| Crystal | Symmetry | Functional | Mean atomic volume [A^3/atom] |
|---|---|---|---|
| orthorhombic Al1 Cd5 Ir6 | #71 | r²SCAN+SOC | 16.1 |